compound  functional  volumetric mass density [g/cc]  energy above the convex hull of competing phases [meV per atom]  crystal binding energy relative to isolated atoms [eV/atom]
cubic perovskite PbCsI3  DFT (PBE)  4.58  34  2.54